DFT results

GaAs0.5625P0.4375/In0.3125Al0.375Ga0.3125As on GaAs(110) | HSE06 with spin–orbit coupling | E_c(In0.3125Al0.375Ga0.3125As) - E_c(GaAs0.5625P0.4375): -0.012 eV | E_v(GaAs0.5625P0.4375) - E_v(In0.3125Al0.375Ga0.3125As): -0.111 eV | calculated E_g(GaAs0.5625P0.4375): 1.591 eV | calculated E_g(In0.3125Al0.375Ga0.3125As): 1.469 eV